Simulation summary

orthorhombic InBr(010)/tetragonal BaTiO$_3$(100) stack, coincidence cell 2 / r2SCAN+rVV10 / work of separation W$_{sep}$ 0.553 J m-2 / smallest cross-interface atomic separation 2.63 Å / interfacial dipole -0.238 eV
rock-salt InTe(111)/hexagonal SrAgP(0001) stack / r2SCAN+rVV10 (remark: this method failed a lab check: work of separation) / work of separation W$_{sep}$ 1.09 J m-2